Calculated properties

compound	space group	method	ΔE_mix vs. Cmce P and Cmce As [meV per atom]
AsP₃	Cm	PBE+D3(BJ)	31.97